Simulation summary

crystal; space group; system; method; remark; result
4H-carborundum; -; carbon self-interstitial paired with a carbon self-interstitial, 4H polytype, charge 0, Cs symmetry, local vibrational mode: the 2nd highest of 7, shared by the defect's C and C; r2SCAN; -; tilt of the oscillation direction away from the c-axis for one of the two C atoms of the defect complex 69 deg
sapphire (aluminum(III) oxide); -; carbon incorporated on the aluminum sublattice paired with an oxygen self-interstitial, charge +2, C1 symmetry, local vibrational mode: the 4th highest of 5; r2SCAN; -; angle between the c axis and the displacement of the defect O atom 84 deg
β-trisilicon tetranitride; P63/m; carbon incorporated on the nitrogen sublattice paired with carbon incorporated on the silicon sublattice, charge +1, C1 symmetry, local vibrational mode: the 3rd highest of 4, in a phonon gap; r2SCAN; "the structure may be metastable in r2SCAN; less sure, as it changed much in a smaller cell; may lie within the host's longitudinal optical band"; tilt of the mode eigenvector away from the c axis at the defect C closest to N 65 deg